Calculated properties

trigonal IrSF in P3m1, #156, at 2 GPa / PBEsol+D3(BJ)-ATM+SOC / mean atomic volume 14 Å^3/atom